Relaxed structures from a DFT study of atomic H adsorbed on Ni/Si-terminated NiSi(111) precovered with 2.6 H per nm²

They can include metastable forms and reference structures, such as a clean host or a free molecule. Learned potentials proposed many of the starting structures, and made any amorphous part.

A slab (H5Ni56Si64), relaxed in rev-vdW-DF2 with the first 68 atoms held:
125
Lattice="12.7812 0 0 -2.3901 12.0786 0 0 0 22.5" pbc="T T F"
Si 12.391 1.375 6
Si 5.402 4.395 6
Si 11.195 7.415 6
Si 4.207 10.434 6
Ni 7.761 0.351 6.214
Ni 0.773 3.371 6.214
Ni 6.566 6.391 6.214
Ni -0.422 9.41 6.214
Si 2.795 2.331 6.349
Si 8.588 5.351 6.349
Si 1.6 8.37 6.349
Si 7.393 11.39 6.349
Si 8.068 2.721 6.425
Si 1.08 5.741 6.425
Si 6.873 8.76 6.425
Si -0.115 11.78 6.425
Ni 10.09 1.681 6.56
Ni 3.102 4.701 6.56
Ni 8.895 7.721 6.56
Ni 1.907 10.74 6.56
Si 5.46 0.657 6.774
Si 11.253 3.677 6.774
Si 4.265 6.697 6.774
Si 10.058 9.716 6.774
Ni 4.741 2.824 7.511
Ni 10.534 5.844 7.511
Ni 3.546 8.863 7.511
Ni 9.339 11.883 7.511
Ni 1.213 1.257 7.78
Ni 7.007 4.277 7.78
Ni 0.018 7.296 7.78
Ni 5.811 10.316 7.78
Si 7.483 0.404 8.517
Si 0.494 3.424 8.517
Si 6.288 6.443 8.517
Si -0.701 9.463 8.517
Ni 8.646 2.4 8.731
Ni 1.658 5.42 8.731
Ni 7.451 8.439 8.731
Ni 0.463 11.459 8.731
Si 10.668 1.36 8.866
Si 3.16 1.75 8.942
Si 3.68 4.379 8.866
Si 8.953 4.77 8.942
Si 9.473 7.399 8.866
Si 1.965 7.789 8.942
Si 2.485 10.419 8.866
Si 7.758 10.809 8.942
Ni 5.182 0.71 9.077
Ni 10.975 3.73 9.077
Ni 3.987 6.749 9.077
Ni 9.78 9.769 9.077
Si 6.345 2.706 9.291
Si -0.643 5.725 9.291
Si 5.15 8.745 9.291
Si -1.838 11.765 9.291
Ni -0.167 1.853 10.028
Ni 5.627 4.873 10.028
Ni -1.362 7.892 10.028
Ni 4.432 10.912 10.028
Ni 9.087 0.286 10.297
Ni 2.099 3.305 10.297
Ni 7.892 6.325 10.297
Ni 0.903 9.345 10.297
Si 8.368 2.453 11.033
Si 1.38 5.472 11.033
Si 7.173 8.492 11.033
Si 0.185 11.512 11.033
Ni 9.541 4.442 11.178
Ni 3.726 1.456 11.284
Ni 2.527 7.485 11.254
Ni 8.32 10.505 11.266
Si 5.747 0.372 11.427
Si 11.559 3.396 11.413
Si 4.041 3.818 11.41
Si 4.545 6.42 11.434
Si 10.336 9.424 11.431
Si 11.028 0.787 11.455
Si 9.82 6.818 11.506
Ni 4.843 8.788 11.54
Si 2.834 9.853 11.469
Ni 6.083 2.759 11.612
Ni -0.934 5.77 11.586
Ni -2.126 11.798 11.582
Si 1.424 1.726 11.768
Si 7.267 4.745 11.78
Si 0.243 7.76 11.768
Si 6.029 10.777 11.762
Ni 7.682 0.9 12.584
Ni 0.697 3.92 12.589
Ni 6.447 6.912 12.649
Ni -0.495 9.947 12.583
Ni 9.942 2.358 12.802
Ni 2.961 5.362 12.819
Ni 1.746 11.402 12.84
Ni 8.717 8.381 12.866
Si 9.314 4.432 13.546
Ni 4.461 3.421 13.597
Ni 11.494 0.455 13.667
Si 3.318 1.353 13.666
Ni 10.311 6.525 13.746
Si 2.185 7.403 13.655
Ni 3.346 9.484 13.678
Si 7.962 10.467 13.662
Si 5.391 8.531 13.838
Ni 1.012 1.606 13.939
Ni -0.159 7.653 13.931
Ni 5.642 10.751 13.935
Si -1.744 11.409 13.949
Si 6.302 2.237 13.973
Si 11.865 2.83 13.998
Ni 6.89 4.543 13.971
Si -0.518 5.39 13.964
Si 10.682 8.883 14.005
Si 3.674 11.86 14.025
Si 4.878 5.696 14.095
Si 9.283 0.657 14.268
Si 2.283 3.629 14.272
Si 8.083 6.52 14.279
Si 1.113 9.636 14.27
H 7.277 3.213 14.894
H 4.647 6.254 15.474
H 9.043 1.002 15.714
H 2.032 3.948 15.721
H 0.854 9.939 15.722
